DFT results

H_i in amorphous InGaZnO₄ with a low mass density of 5.53 g/cm³, realization no. 2 of the 168-atom cell, electron chemical potential at the CBM, atomic reference ½H₂
functional: r2SCAN
remark: a learned potential made the glass; the activation energy is too high, to judge by measurements
lowest formation energy plus long-range migration barrier (charge +1): 0.12 eV